Calculated properties

## wurtzite gallium nitride, Be-Mn pair (Beᵢ–Mn_Ga), charge +1, spin 5/2, about Cs symmetry, nucleus: Ga with 4 N at 1.88 to 2.03 Å and 1 Be at 2.27 Å, 3.6 Å from the atom with the most spin, mean of 2 alike
PBEsol on HSE06 geometries results
quadrupole coupling eQVzz/h of ⁶⁹Ga: 36.8 MHz
net spin on the atom (in its Voronoi cell): 0.010 electrons

## β-gallium oxide, Sn-Li pair (Sn_Ga–Li_Ga), charge +1, spin 1, on the Ga site with 4 O at a mean 1.84 Å and the Ga site with 6 O at a mean 2.00 Å, about Cs symmetry, nucleus: Ga with 4 O at 1.82 to 1.86 Å, 3.3 Å from the atom with the most spin
r2SCAN on HSE06 geometries results
quadrupole coupling eQVzz/h of ⁶⁹Ga: -18.2 MHz
net spin on the atom (in its Voronoi cell): -0.003 electrons